Calculated properties

cubic Nb₆PtAg in Pm3̄
functional: LDA
N(E) within ~0.4 eV of EF: 1.075 states/eV per atom

Ta2NbWS8 in Pmm2
functional: MS-B86bl
N(E) within ~0.4 eV of EF: 0.514 states/eV per atom

Au₆Ag₅Sn, (010) slab, about 9 Å thick ({11-20} on the underlying hexagonal axes), with Pd for the outermost Ag
functional: LDA
remark: doubtful
N(E) within ~0.2 eV of EF: 0.367 states/eV per atom

tetragonal InGaAs₂ in P4̄m2, neutral Ga_In, 32-atom cell, from the pure elements
functional: MS0
remark: doubtful: it includes the strain energy of another functional's geometry
defect formation enthalpy ΔHf: -0.24 eV

CrSbSe in P213
functional: TASK
maximum site-projected spin moment: 3.515 μB

trigonal Sr₅Ta₄O₁₅ in P3̄m1
functional: HSE06
volume per atom: 13.4 Å³/atom

orthorhombic AgBi₃O₄Br₂ in Amm2, Pb_Bi (site 2 of 3), 1 in 9
functional: PBEsol+D3(BJ)
total spin moment per cell: 1 μB
maximum site-projected spin moment: 0.378 μB

monoclinic CaFeGe₂O₆ in C2/c
functional: r2SCAN
magnetic moment: 0.40 μ_B/atom